Simulation summary

| Compound | Space group | Theory | Bulk modulus B0 [GPa] |
|---|---|---|---|
| MgB2C2 | No. 60 | DFT-r2SCAN | 165 |
| CaKI3 | No. 161 | DFT-r2SCAN | 17 |
| Te3Se3 | No. 148 | r2SCAN+rVV10 | 16 |
| GeSbPSe | R3m | r2SCAN+rVV10 | 34 |
| CuAsSe | No. 62 | DFT-r2SCAN | 68 |
| calcite-type CrBO3 | - | DFT-r2SCAN | 215 |
| RhYC | No. 131 | DFT-r2SCAN | 144 |
| Ti7Na6O14 | No. 148 | DFT-r2SCAN | 122 |
| WAs2Te2 | No. 156 | r2SCAN+rVV10 | 33 |
| AlGaAuAgTe4 | No. 82 | r2SCAN+rVV10 | 54 |
| GaCu32Li16Ge3Si12 | No. 229 | DFT-r2SCAN | 113 |
| GaY | No. 63 | DFT-r2SCAN | 72 |